Relaxed structures from a DFT study of one impact of a neutral 50 eV Ar atom on Si(100)-(2×1), with one F on each dimer atom; on a line that passes 1.84 Å from F 1.5 Å above the top and 1.23 Å from F 1.5 Å above the top

They can include metastable forms, forms that only their symmetry keeps from distorting, and reference structures, such as a clean host or a free molecule. Many lattices were held, and may come from another functional. Learned potentials proposed many of the starting structures, and made any amorphous part.

A slab after an impact (15 F, 32 H and 144 Si atoms, net moment 1 μB), relaxed in r2SCAN with the first 64 atoms held:
191
Lattice="10.8715 10.8715 0 -10.8715 10.8715 0 0 0 27.2" pbc="T T F"
H 0.805 0.805 2.004
H 1.912 1.912 2.004
H -1.914 3.522 2
H 3.523 3.523 2.004
H -0.804 4.632 2
H 4.63 4.63 2.004
H -4.63 6.241 2.004
H 0.804 6.24 2
H 6.241 6.241 2.004
H -3.523 7.348 2.004
H 1.914 7.35 2
H 7.348 7.348 2.004
H -7.35 8.957 2
H -1.912 8.959 2.004
H 3.522 8.957 2
H 8.959 8.959 2.004
H -6.24 10.068 2
H -0.806 10.066 2.004
H 4.632 10.068 2
H 10.066 10.066 2.004
H -4.632 11.675 2
H 0.805 11.677 2.004
H 6.24 11.675 2
H -3.522 12.786 2
H 1.912 12.784 2.004
H 7.35 12.786 2
H -1.914 14.393 2
H 3.523 14.395 2.004
H -0.804 15.503 2
H 4.63 15.502 2.004
H 0.804 17.111 2
H 1.914 18.221 2
Si 0 0 2.927
Si -2.718 2.718 2.927
Si 2.718 2.718 2.927
Si -5.436 5.436 2.927
Si 0 5.436 2.927
Si 5.436 5.436 2.927
Si -8.154 8.154 2.927
Si -2.718 8.154 2.927
Si 2.718 8.154 2.927
Si 8.154 8.154 2.927
Si -5.436 10.872 2.927
Si 0 10.872 2.927
Si 5.436 10.872 2.927
Si -2.718 13.589 2.927
Si 2.718 13.589 2.927
Si 0 16.307 2.927
Si -1.359 1.359 4.286
Si -4.077 4.077 4.286
Si 1.359 4.077 4.286
Si -6.795 6.795 4.286
Si -1.359 6.795 4.286
Si 4.077 6.795 4.286
Si -9.513 9.513 4.286
Si -4.077 9.513 4.286
Si 1.359 9.513 4.286
Si 6.795 9.513 4.286
Si -6.795 12.231 4.286
Si -1.359 12.231 4.286
Si 4.077 12.231 4.286
Si -4.077 14.948 4.286
Si 1.359 14.948 4.286
Si -1.359 17.666 4.286
Si -5.431 8.134 5.639
Si 0.011 8.141 5.649
Si -8.154 10.866 5.621
Si -2.718 10.865 5.644
Si 2.713 10.866 5.642
Si 8.146 10.882 5.643
Si -5.444 13.6 5.635
Si -0.006 13.59 5.645
Si 5.424 13.612 5.613
Si -2.729 16.317 5.627
Si 2.713 16.314 5.643
Si 0.003 19.028 5.618
Si -0.003 2.72 5.655
Si -2.678 5.421 5.664
Si 2.716 5.438 5.661
Si 5.421 8.165 5.655
Si -4.064 6.768 6.995
Si 6.787 6.795 6.991
Si -6.833 9.476 6.961
Si -1.355 9.488 6.997
Si 4.051 9.516 7.034
Si -9.514 12.205 6.976
Si -4.11 12.219 6.974
Si 1.353 12.216 6.998
Si 6.785 12.292 6.965
Si -6.795 14.945 7.019
Si 4.074 14.946 6.989
Si -1.392 14.956 6.976
Si 1.329 17.671 6.985
Si -1.341 20.381 6.967
Si -1.285 4.105 7.084
Si 1.372 6.802 7.051
Si -5.458 10.804 8.287
Si 5.4 10.967 8.307
Si -8.127 13.51 8.334
Si -2.773 13.605 8.312
Si 2.711 13.588 8.34
Si -0.052 16.329 8.328
Si -2.689 19.027 8.31
Si 0.01 21.723 8.343
Si -2.737 2.763 8.363
Si 5.435 5.457 8.38
Si -2.68 8.093 8.354
Si 2.688 8.168 8.448
Si -0.011 10.851 8.358
Si 5.44 16.285 8.351
Si 2.661 19.036 8.351
Si 0.142 5.43 8.522
Si 6.937 9.719 9.507
Si -1.313 1.413 9.627
Si -4.089 9.476 9.618
Si -1.412 12.245 9.62
Si 1.316 14.956 9.623
Si 4.046 17.659 9.629
Si -6.814 12.1 9.68
Si -4.122 14.925 9.726
Si -1.391 17.664 9.741
Si -1.365 6.752 9.805
Si 4.241 6.962 9.751
Si 1.3 9.521 9.812
Si 4.039 12.261 9.761
Si 6.763 14.948 9.789
Si 1.305 20.365 9.779
Si 1.615 4.002 9.865
Si 5.61 8.46 10.844
Si -2.859 10.962 10.932
Si -0.07 13.619 10.95
Si 0.024 2.716 10.992
Si -5.473 8.147 10.953
Si 8.213 10.957 10.963
Si -5.6 13.583 11.006
Si 2.675 16.308 10.954
Si 2.643 10.938 11.141
Si -2.78 16.313 11.087
Si -2.762 5.426 11.19
Si -0.167 8.235 11.175
Si -8.213 10.85 11.156
Si 5.393 13.59 11.172
Si -0.068 19.008 11.163
Si 3.366 4.037 11.611
Si 4.286 6.111 11.993
Si 6.564 6.81 12.234
Si 4.1 9.545 12.32
Si -1.351 3.996 12.43
Si -4.183 6.853 12.442
Si -6.807 9.438 12.411
Si 9.303 9.466 12.425
Si -1.574 9.664 12.398
Si 6.812 12.166 12.418
Si -4.198 12.25 12.411
Si 1.215 12.314 12.432
Si -1.39 14.931 12.405
Si 3.963 14.997 12.432
Si 1.358 17.607 12.423
Si 1.188 1.308 12.478
Si 0.881 7.152 12.963
Si 3.175 7.647 13.314
Si 2.089 3.268 13.41
Si 7.427 8.539 13.593
Si -3.328 8.701 13.618
Si -5.039 10.396 13.608
Si 5.856 10.365 13.606
Si 10.23 11.254 13.644
Si -0.63 11.435 13.607
Si 8.607 13.048 13.631
Si -2.346 13.14 13.585
Si 2.135 14.112 13.622
Si 0.424 15.815 13.615
Si 4.879 16.799 13.626
Si 3.168 18.503 13.622
Si 0.391 4.931 13.672
F 2.948 3.164 14.764
Si 1.589 8.273 14.896
F 7.833 8.201 15.113
F -2.958 8.352 15.146
F -5.406 10.756 15.133
F 5.524 10.773 15.128
F -0.303 11.091 15.149
F 8.233 13.437 15.146
F -2.704 13.504 15.112
F 2.491 13.743 15.147
F 0.05 16.184 15.137
F 5.251 16.419 15.144
F 2.801 18.877 15.143
F 10.596 10.879 15.165
F 0.102 5.024 15.255
F 1.367 7.587 16.323
